Q: What does HSE06 on r²SCAN+rVV10 geometries give for GaN with 33.3% cation-site Lu doping in the layered-hexagonal (h-BN-type) phase, layers held planar (clamped to the wurtzite phase's (0001) plane at -2% biaxial strain, one quasi-random Ga32Lu16N48 cell) (remark: not checked against measurements)?
A: The highest filled level relative to the wurtzite film's (aligned at the anions) is 0.54 eV and the lowest empty level relative to the wurtzite film's (aligned at the anions) is -0.14 eV.

Q: What does HSE06 on r²SCAN+rVV10 geometries give for layered hexagonal Al0.75Sc0.25N with Zr donors on 6.25% of the cation sublattice and compensating metal-site vacancies on 2.08% of it, flat layers imposed (clamped to the wurtzite phase's (0001) plane at +1% biaxial strain, one quasi-random Al32Sc12Zr3N48 cell) (remark: not checked against measurements)?
A: The highest filled level relative to the wurtzite film's (aligned at the anions) is 0.66 eV and the lowest empty level relative to the wurtzite film's (aligned at the anions) is -0.24 eV.